Simulation summary

C6H2F4O2 (P21/c) by r²SCAN+D3(BJ) (remark: doubtful) => mh* (harmonic average over directions) 7.787 m_e
V4GaGe (P4/mmm) by PET-MAD-S 1.6 (machine-learned potential) => softest optical mode frequency at q = 0 (negative if unstable) 128.9 cm⁻¹
1T-VS2 (P-3m1), under 1.5 GPa pressure by HSE06+D3(BJ) => density of states within about 0.2 eV of the Fermi energy 0.455 states/eV per atom
TiPtNiMg (F-43m) by SevenNet-0 (machine-learned potential) => softest optical mode frequency at q = 0 (negative if unstable) 49.66 cm⁻¹
MgTl2HfTe4 (P42/mcm) by SCAN (remark: doubtful: it includes the strain energy of another functional's geometry) => formation energy from the elements -0.52 eV/atom
MoCoGaC (P-6m2) by vdW-DF3-opt1 (remark: doubtful: it includes the strain energy of another functional's geometry) => energy relative to the P-3m1 phase 11.06 meV/atom
TiWCo6 (Fm-3m) by GGA-PBEsol => cell volume per atom 11.0 A^3/atom
InGaPAs (Pm) by GGA-PBEsol (remark: doubtful: the gap is so narrow that the bands may be inverted) => average electron effective mass 0.03 m_e
perfluoronaphthalene (C10F8) by revPBE0 => calculated lowest direct band-gap energy E_dir 4.753 eV
Y2IrCo (P4/mmm) by GGA-PBEsol => formation energy from the elements -0.45 eV/atom
TiF3 (Pm-3m) by LDA+U => density of states within about 0.2 eV of the Fermi energy 0.585 states/eV per atom, avg. Fermi velocity vF 2.572 10⁵ m/s, spin polarization around the Fermi energy 81.76 %, largest atomic spin magnetic moment 0.807 μ_B
InAlSb2 (R3m), biaxial ε∥ = -2%, (0001) plane by PET-OMAD-S (machine-learned potential) => strain-induced change in total energy 7.362 meV/atom, ⟨σ∥⟩ (tension positive) -1.915 GPa